Computed values

| Compound | Symmetry | System | Theory | Remark | Result |
|---|---|---|---|---|---|
| rhombohedral TlYTe2 (0001) | R-3m, #166 | - | r2SCAN+rVV10 | - | surface energy 0.3 J/m² |
| C15 ZrCr2 | Fd-3m, #227 | start: r²SCAN | G0W0@r2SCAN | - | lifetime of electrons at 2 eV by G0W0 6.8 fs; inelastic mean free path of electrons at 2 eV by G0W0 1.5 nm; lifetime of holes at 2 eV by G0W0 3.8 fs; inelastic mean free path of holes at 2 eV by G0W0 0.7 nm; inelastic mean free path of electrons at 5 eV by G0W0 0.6 nm |
| rhombohedral RbCd7Tl3In3Sb13 | R3m, #160 | - | DFT-HSE06 | - | theoretical least direct gap 0.76 eV |
| tetragonal CuAl2O4 (copper aluminate) | I41/amd, #141 | - | Boltzmann equation in r2SCAN+U | without scattering by spins | ratio of the best direction's lattice thermal conductivity to the worst's at 300 K by the Boltzmann equation in r2SCAN+U 1.10; lattice thermal conductivity in its worst direction at 300 K by the Boltzmann equation in r2SCAN+U 5.99 W/(m K); mean lattice thermal conductivity at 300 K by the Boltzmann equation in r2SCAN+U 6.20 W/(m K); mean lattice thermal conductivity in r2SCAN+U at 300 K in grains of 20 nm 3.9 W/(m K) |
| orthorhombic SiB3 (silicon triboride) | Imma, #74 | (1 1 0) surface plane | DFT-r2SCAN | - | ionization potential 5.0 eV |
| monoclinic BaLa3SbSi3O13 (1 1 -1) | P21, #4 | - | DFT-r2SCAN | - | surface energy 1.0 J/m² |
| orthorhombic VS (vanadium monosulfide) | Pmmn, #59 | - | DFT-r2SCAN | - | net moment 0.0 μB per atom |
| rhombohedral TiNb2MoB4C2 | R3m, #160 | - | DFT-PBEsol | - | density 6.95 g/cm³; energy above competing phases 119 meV/atom; states at Fermi level 0.51 per eV per atom |
| hexagonal Re2OsC | P63/mmc, #194 | - | DFT-PBEsol | - | density 19.68 g/cm³; energy above competing phases 228 meV/atom; states at Fermi level 0.75 per eV per atom |
| trigonal TiSeS | P-3m1, #164 | - | r2SCAN+rVV10 | - | energy of formation -1.4 eV per atom |
| GeB2O5 | C2 | - | r2SCAN, from the elastic constants | - | longitudinal sound speed of a polycrystal 7.70 km/s; shear sound speed of a polycrystal 4.80 km/s; Debye temperature from the elastic constants 727 K |
| ScHf2Pt3SnGeBi | Imm2 | - | DFT-HSE06 | - | theoretical band gap 1.0 eV |
| Sb2TeSe2 | Pnma | temperature: 600, bands: hse06, carriers: electrons, doping: 19 | AMSET without the carriers' screening of phonons (r2SCAN's bands fitted to HSE06's, with spin-orbit coupling) | - | mobility of electrons at 600 K by AMSET 18 cm²/(V s); mobility of electrons at 600 K by AMSET along the second-best axis 15 cm²/(V s); share of polar phonons in the pure crystal's scattering of electrons at 600 K 90 %; rate at which polar phonons scatter electrons in the pure crystal at 600 K 190.3 per ps; mobility with 10¹⁹ electrons per cm³ at 600 K by AMSET 18 cm²/(V s); conductivity with 10¹⁹ electrons per cm³ at 600 K by AMSET 28 S/cm |
| perovskite MnVO3 | Pnma, #62 | - | DFT-r2SCAN | - | shear modulus 99 GPa; Young's modulus 257 GPa |
| orthorhombic Cr2RuB12 | Pnnm, #58 | - | DFT-r2SCAN | - | density 4.86 g/cm³; energy above competing phases 42 meV/atom; cohesive energy 6.04 eV/atom; states at Fermi level 0.13 per eV per atom |
| hexagonal Cs3TaO4 | P63mc, #186 | - | PBE0 | without LO-TO splitting | top optical phonon 845 cm⁻¹ |